{"compound": "GaAlFe₆", "space_group": "Amm2", "method": "PET-OMat-S (machine-learned potential)", "enthalpy of mixing ΔH_mix from the P63/mmc end members Fe₃Ga and Fe₃Al [meV/atom]": 2.502}